Calculated properties

La₄Ni₃Pt₃Mn₂Si₈ (C2) by DFT-r2SCAN → net moment 0.34 μB/atom
IrPt₂, (101̄0) thin film, about 12 Å thick ({211} on the underlying cubic axes), with Ni for the outermost Pt by DFT-PBEsol → net moment 0.18 μB/atom